r2SCAN+rVV10 gives tetragonal TlCu$_{4}$Br$_{5}$ (P$\bar{4}$m2, No. 115) a formation enthalpy of -0.4 eV/atom.